{"formula": "Y2NiZn", "sg": "Amm2", "xc": "r2SCAN", "number of electrons in occupied 4d states per Y atom": 2.3, "occupied Y 4d band centre relative to E_F [eV]": -1.71, "number of electrons in occupied 3d states per Ni atom": 8.9, "occupied Ni 3d band centre relative to E_F [eV]": -1.82, "number of electrons in occupied 3d states per Zn atom": 9.9, "occupied Zn 3d band centre relative to E_F [eV]": -7.44}
{"formula": "Sc5MgN6", "sg": "C2/m", "xc": "r2SCAN", "number of electrons in occupied 3d states per Sc atom": 1.4, "occupied Sc 3d band centre relative to E_F [eV]": -1.87, "number of electrons in occupied 2p states per N atom": 4.3, "occupied N 2p band centre relative to E_F [eV]": -1.73}
{"formula": "NaCuIn2Te4", "sg": "I-4", "xc": "r2SCAN+rVV10", "number of electrons in occupied 3d states per Cu atom": 9.8, "copper 3d band centre (filled states only, valence band top at zero) [eV]": -1.74, "number of electrons in occupied 5s states per In atom": 1.1, "indium 5s band centre (filled states only, valence band top at zero) [eV]": -6.06, "number of electrons in occupied 5p states per In atom": 1.7, "number of electrons in occupied 5s states per Te atom": 1.7}
{"formula": "RuBi2O6", "sg": "C2/m", "xc": "r2SCAN", "number of electrons in occupied 2p states per O atom": 4.9, "oxygen 2p band centre (filled states only, valence band top at zero) [eV]": -3.53}
{"formula": "VAsO2", "sg": "C2/m", "xc": "r2SCAN+U", "number of electrons in occupied 2p states per O atom": 4.9, "occupied O 2p band centre relative to E_F [eV]": -5.43}
{"formula": "Pt12NbY3", "sg": "P4/mmm", "xc": "r2SCAN", "number of electrons in occupied 4d states per Y atom": 2.2, "occupied Y 4d band centre relative to E_F [eV]": -3.43, "number of electrons in occupied 4d states per Nb atom": 4.0, "occupied Nb 4d band centre relative to E_F [eV]": -3.91, "number of electrons in occupied 5d states per Pt atom": 9.0, "occupied Pt 5d band centre relative to E_F [eV]": -3.27}
{"formula": "Sc2Zn7", "sg": "Cmcm", "xc": "r2SCAN", "number of electrons in occupied 3d states per Sc atom": 2.3, "occupied Sc 3d band centre relative to E_F [eV]": -1.86, "number of electrons in occupied 3d states per Zn atom": 10, "occupied Zn 3d band centre relative to E_F [eV]": -7.82}
{"formula": "MgGaON", "sg": "Pca21", "xc": "r2SCAN", "number of electrons in occupied 4s states per Ga atom": 0.7, "gallium 4s band centre (filled states only, valence band top at zero) [eV]": -6.68, "number of electrons in occupied 4p states per Ga atom": 1.0, "gallium 4p band centre (filled states only, valence band top at zero) [eV]": -3.60, "number of electrons in occupied 2p states per O atom": 5.3, "oxygen 2p band centre (filled states only, valence band top at zero) [eV]": -3.22}